Simulation summary

| Crystal | Symmetry | System | Theory | Result |
|---|---|---|---|---|
| Ga6AlBN4As4 | P1 | - | B3LYP | calculated energy band gap 0.53 eV |
| Ga4NP3 | P3m1 | -1% [1-100] uniaxial strain | r²SCAN | reflectivity at 589 nm 27.41 %; n at 589 nm 3.188; extinction coefficient κ (λ = 589 nm) 0.173; n at 193 nm 1.871; extinction coefficient κ (λ = 193 nm) 2.783 |
| Ti3GeN2 | P6_3/mmc | - | PBEsol+DMFT | max. long-lived d moment (PM state) 0.100 μ_B; maximum equal-time d-shell moment 1.546 μ_B; quasiparticle mass enhancement 1.175 |
| Ta4InGa | C2/m | biaxially strained by +2% in the (001) plane | PBEsol | calculated energy band gap 0.00 eV |